* Au4Te4Ti (P-43m): HSE06 calculated band gap 1.10 eV
* Se2SnTa (P-6m2): r2SCAN magnetic moment 0.00 μ_B/atom